DFT results

compound; case; theory; remark; result
clean TiN(100); reaction HCOOH → CHO2* + H* (by C-H scission, on the surface's metal atoms), supercell area of 1.16 nm²; r2SCAN+rVV10; -; "partial charge of the reacting Ti atom at the transition state from Bader analysis 1.88 e; partial charge of the reacting C atom at the transition state from Bader analysis 1.21 e; partial charge of the reacting H atom at the transition state from Bader analysis -0.33 e"
bare Ru(0001); reaction Cu(acac)2 → Cu(acac)* + acac* (dissociative adsorption), 1.01 nm² cell; RPBE//r2SCAN+rVV10; not checked against measurements; reaction energy ΔE, separated reactants → product 0.54 eV